Simulation summary

K6Si2O7 (space group P21/c), +1.6% uniaxial deformation along [010] | DFT-r2SCAN | longest distance from Si to its first shell of neighbours 1.686 Å | mean transverse strain -0.555 %
tin silicide (SnSi11) (space group Cm), -0.75% uniaxial deformation along [001] | DFT-PBE | longest distance from Si to its first shell of neighbours 2.565 Å | mean transverse strain 0.151 %
FeB-type TiSi (space group Pnma), at 5 GPa | DFT-PBE | longest distance from Si to its first shell of neighbours 2.738 Å | change in volume -3.182 %
Ge3SiO8 (space group P2/m), -1% biaxial strain in the (100) plane | DFT-r2SCAN | longest distance from Si to its first shell of neighbours 1.804 Å | strain normal to the (100) plane 1.032 %
cobalt platinum palladium silicide (CoPtPd2Si4) (space group Pm), -1% uniaxial deformation along [010] | DFT-PBEsol | longest distance from Si to its first shell of neighbours 2.631 Å | mean transverse strain 0.413 %
ordered Ge0.0625Si0.9375 (space group Amm2), (010)-plane biaxial strain: -2.4% | DFT-PBEsol | longest distance from Si to its first shell of neighbours 2.384 Å | strain normal to the (010) plane 1.539 %
forsterite (Mg2SiO4), +0.8% uniaxial deformation along [100] | DFT-r2SCAN | longest distance from Si to its first shell of neighbours 1.660 Å | mean transverse strain -0.163 %
gold silicide (AuSi4) (space group Ccce), at 2.5 GPa | DFT-PBEsol | longest distance from Si to its first shell of neighbours 2.572 Å | change in volume -2.074 %
tantalum titanium silicide (Ta3TiSi8) (space group C222), -2.4% uniaxial deformation along [010] | DFT-r2SCAN | longest distance from Si to its first shell of neighbours 3.212 Å | mean transverse strain 0.841 %
ordered Si0.5Ge0.5 (space group Imm2), (001)-plane biaxial strain: -1% | DFT-PBE | longest distance from Si to its first shell of neighbours 2.434 Å | strain normal to the (001) plane 0.443 %
ordered Hf0.25Ti0.75Si (space group Pm), (001)-plane biaxial strain: +1.2% | DFT-PBE | longest distance from Si to its first shell of neighbours 2.855 Å | strain normal to the (001) plane -0.996 %
SnSi5C6 (space group Cm), (001)-plane biaxial strain: -1.2% | DFT-PBEsol | longest distance from Si to its first shell of neighbours 1.942 Å | strain normal to the (001) plane 0.812 %
Ni3PdGe2Si2 (space group Pm), (001)-plane biaxial strain: +2% | DFT-PBE | longest distance from Si to its first shell of neighbours 2.942 Å | strain normal to the (001) plane -2.296 %
titanium platinum silicide (TiPtSi2) (space group Pmn21) | DFT-PBE | longest distance from Si to its first shell of neighbours 2.663 Å
TaSiC2 (space group Pm), (001)-plane biaxial strain: -1% | DFT (LDA) | longest distance from Si to its first shell of neighbours 1.950 Å | strain normal to the (001) plane 0.809 %
ordered PtGe0.5Si0.5 (space group Pmn21), (001)-plane biaxial strain: -3% | DFT-PBE | longest distance from Si to its first shell of neighbours 2.645 Å | strain normal to the (001) plane 3.292 %